Simulation summary

We ran HSE06 on Mn$_{4}$Al$_{13}$Si$_{4}$ (space group I$\bar{4}$m2) and found that its density of states within about 0.4 eV of the Fermi level is 0.340 states/eV per atom, its spin polarisation near the Fermi level is 2.89 % and its largest spin moment on one atom is 3.111 μB.